Computed values

[DD-PBE0 on HSE06 geometries] α-aluminum(III) oxide, nearest-neighbor Cuᵢ–Ga_Al pair, charge +2, spin 1/2, about C1 symmetry, nucleus: O with 4 Al at 1.90 to 2.10 Å and 1 Cu at 2.00 Å, 2.0 Å from the atom with the most spin: ¹⁷O isotropic hyperfine coupling constant = -17.7 MHz, anisotropic part b of the ¹⁷O hyperfine interaction (A∥ = a_iso + 2b) = -7.96 MHz, ¹⁷O CQ = 1.94 MHz, spin density integrated over the atom's Voronoi cell = 0.036 electrons